Computed values

We ran DFT-LDA on YGaAl2N4 (P3m1) and found that its effective mass of electrons is 0.25 mₑ. When CeOS (F-43m) is calculated with GGA-PBE (remark: doubtful), the effective mass of electrons is 3.05 mₑ. When HgInGaTe4 (I-4) (+2.25% biaxial strain in the (001) plane) is calculated with GGA-PBEsol, the effective mass of electrons is 0.07 mₑ. We ran r²SCAN on HfSn3O8 (I-42m) (P = 2.5 GPa) and found that its effective mass of electrons is 0.26 mₑ. We ran revPBE on cubic perovskite MgZrO3 and found that its effective mass of electrons is 0.25 mₑ. When BaSrTi2O6 (P4/mmm) (+4.5% [110]/[001] shear strain) is calculated with GGA-PBEsol, the effective mass of electrons is 0.56 mₑ. When LaLuAl2O6 (P-3m1) (+2.25% biaxial strain in the (11-20) plane) is calculated with r²SCAN, the effective mass of electrons is 0.40 mₑ. When CO2 (P6222) (at 6 GPa) is calculated with DFT-LDA (remark: doubtful), the effective mass of electrons is 1.12 mₑ. We ran GGA-PBEsol on Cu4In3GaO8 (P2/m) (P = 12 GPa) and found that its effective mass of electrons is 0.49 mₑ. We ran GGA-PBE on SnSi5C6 (P3m1) (ε_biax = -2.4% in the (0001) plane) and found that its effective mass of electrons is 0.54 mₑ. We ran GGA-PBE on KSrHfBiO6 (F-43m) (remark: doubtful) and found that its effective mass of electrons is 0.35 mₑ. We ran GGA-PBE on LaTaO4 (Cmc2_1) (+1.5% equibiaxial strain in (001), other strain components zero) and found that its effective mass of electrons is 1.28 mₑ. When ordered In0.5Al0.5Sb (P-4m2) (ε_biax = -1% in the (110) plane) is calculated with GGA-PBEsol, the effective mass of electrons is 0.04 mₑ. We ran GGA-PBE on a two-dimensional structure of ZrPtS2Se2 and found that its effective mass of electrons is 0.42 mₑ. We ran GGA-PBE on ordered Si0.5Ge0.5 (Amm2) and found that its effective mass of electrons is 0.14 mₑ. When ordered Hf0.75Zr0.25O2 (P1) (ε_biax = +1.5% in the (001) plane) is calculated with GGA-PBE (remark: doubtful), the effective mass of electrons is 2.18 mₑ. When NaAlTe2 (I4/mcm) is calculated with GGA-PBEsol, the effective mass of electrons is 0.28 mₑ. When ordered Al0.5Ga1.5O3 (R3) (ε_biax = +1% in the (0001) plane) is calculated with PBE+D3, the effective mass of electrons is 0.25 mₑ. When Al3P2As (P3m1) is calculated with rSCAN, the effective mass of electrons is 0.33 mₑ. We ran GGA-PBE on Al2O3 (Pna2_1) and found that its effective mass of electrons is 0.37 mₑ. We ran GGA-PBE on ordered In0.5Ga0.5S (I222) (remark: doubtful: the gap is so narrow that the bands may be inverted) and found that its effective mass of electrons is 0.38 mₑ. We ran r2SCAN+D3(BJ) on ordered In0.25Ga0.75S (P3m1) (remark: doubtful) and found that its effective mass of electrons is 0.20 mₑ. When clinoenstatite-type MgGeO3 ([001] axis strained uniaxially by +1.2%) is calculated with DFT-LDA, the effective mass of electrons is 0.35 mₑ. We ran GGA-PBEsol on HfTiGe2O8 (Pm) ([010] axis strained uniaxially by +2.4%) (remark: doubtful) and found that its effective mass of electrons is 5.09 mₑ.